When orthorhombic Al3P2As (space group Imm2) (-1.6% biaxial strain in the (001) plane) is calculated with PBEsol, the volume is 21.0 Å³ per atom.
We ran PBEsol on rhombohedral V2WMo2 (space group R-3m) and found that its volume is 14.4 Å³ per atom.
When cubic MnTiF6 (space group Fm-3m) is calculated with HSE06, the volume is 15.7 Å³ per atom.
We ran HSE06 on Nb2AlSiGe (space group Imm2) and found that its volume is 15.8 Å³ per atom.